First-principles data

Compound & Space group & System & Method & Remark & Result \\
\hline
(110)-oriented MoNiAu$_2$ surface & P4mm, #99 & 5.8 Å slab & r2SCAN & - & DOS within ~0.2 eV of E$_F$ 0.933 states/eV per atom \\
Y$_5$Au$_4$Al & P4/mmm, #123 & - & PBEsol & - & DOS within ~0.2 eV of E$_F$ 0.590 states/eV per atom \\
(110)-oriented TiTaNbRh surface & P4mm, #99 & 9.0 Å slab & r2SCAN & - & DOS within ~0.2 eV of E$_F$ 1.042 states/eV per atom \\
(101)-oriented V$_8$Mo surface & I4/mmm, #139 & 8.5 Å slab & PBEsol & - & DOS within ~0.2 eV of E$_F$ 1.434 states/eV per atom \\
tin arsenide & R3m, #160 & - & rVV10 & - & DOS within ~0.2 eV of E$_F$ 0.097 states/eV per atom \\
TaSn$_3$S$_6$Se$_2$ & Pm, #6 & sheet, 1L & rVV10 & - & DOS within ~0.2 eV of E$_F$ 0.156 states/eV per atom \\
(001)-oriented VB$_3$ surface & C2/m, #12 & 5.5 Å slab & LDA & - & DOS within ~0.2 eV of E$_F$ 0.167 states/eV per atom \\
(110)-oriented Ta$_2$WMn surface & Fm$\bar{3}$m, #225 & 11.1 Å slab & LDA & - & DOS within ~0.2 eV of E$_F$ 0.874 states/eV per atom; spin polarisation in the vicinity of the Fermi level 3.70 %; largest atomic spin magnetic moment 1.751 Bohr magnetons \\
(11$\bar{2}$0)-oriented ScAgGe surface & P$\bar{6}$m2, #187 & 10.8 Å slab & optPBE-vdW & - & DOS within ~0.2 eV of E$_F$ 0.533 states/eV per atom \\
(010)-oriented Ta$_2$Nb$_3$Ru surface & Cmmm, #65 & 13.6 Å slab & PBEsol & - & DOS within ~0.2 eV of E$_F$ 0.839 states/eV per atom \\
CsVSe$_2$ & C2/c, #15 & - & PBEsol & - & DOS within ~0.2 eV of E$_F$ 0.578 states/eV per atom; spin polarisation in the vicinity of the Fermi level -50.87 %; largest atomic spin magnetic moment 0.383 Bohr magnetons \\
Ta$_4$WMo & P4/mmm, #123 & - & PBEsol & - & DOS within ~0.2 eV of E$_F$ 0.944 states/eV per atom; G$_H$ 60.23 GPa; VRH Young's modulus 166.3 GPa; C$_{11}$ 354.2 GPa; C$_{12}$ 170.9 GPa; C$_{13}$ 176.8 GPa \\
Zn$_2$In$_3$ & - & (100) film, approx. thickness 11 Å, Ga instead of the outermost In & optB86b-vdW & doubtful & DOS within ~0.2 eV of E$_F$ 0.466 states/eV per atom \\
CaPd$_2$GaGe & P4/nmm, #129 & - & r2SCAN+rVV10+SOC & - & DOS within ~0.2 eV of E$_F$ 0.515 states/eV per atom \\
Y5SiSe4 & I4/m & (100) surface, 9.0 Å film & HSE06 & - & DOS within ~0.2 eV of E$_F$ 0.376 states/eV per atom \\
(101)-oriented PdZnIn$_4$ surface & P4/mmm, #123 & 14.8 Å slab & r2SCAN+SOC & - & DOS within ~0.2 eV of E$_F$ 0.402 states/eV per atom \\
(10$\bar{1}$0)-oriented CaAs surface & P$\bar{6}$2m, #189 & 11.3 Å slab & r2SCAN & - & DOS within ~0.2 eV of E$_F$ 0.235 states/eV per atom \\
(10$\bar{1}$0)-oriented Sr$_6$RhSb$_2$ surface & P$\bar{6}$2m, #189 & 7.5 Å slab & HSE03 & - & DOS within ~0.2 eV of E$_F$ 0.538 states/eV per atom \\
Y$_4$ZnGa$_3$ & Imm2, #44 & - & r2SCAN+SOC & - & DOS within ~0.2 eV of E$_F$ 0.754 states/eV per atom \\
Ir4Cu & I4/m & (101) surface, 6.4 Å film & HSEsol & - & DOS within ~0.2 eV of E$_F$ 0.670 states/eV per atom \\
(11$\bar{2}$0)-oriented Ti$_4$GaAlN$_2$ surface & P$\bar{6}$m2, #187 & 7.4 Å slab & PBEsol & - & DOS within ~0.2 eV of E$_F$ 0.623 states/eV per atom \\
Mg3Au4Zn & P4/mmm & (110) surface, 9.2 Å film & r2SCAN & - & DOS within ~0.2 eV of E$_F$ 0.299 states/eV per atom \\
SrAu2AgGe & - & (010) film, about 9 Å thick ({100} on the underlying tetragonal axes), with Sn for the outermost Ge & PBEsol & - & DOS within ~0.2 eV of E$_F$ 0.492 states/eV per atom \\
(0001)-oriented Fe$_6$Ga surface & R$\bar{3}$m, #166 & 17.1 Å slab & HSE06 & - & DOS within ~0.2 eV of E$_F$ 0.373 states/eV per atom; largest atomic spin magnetic moment 3.380 Bohr magnetons \\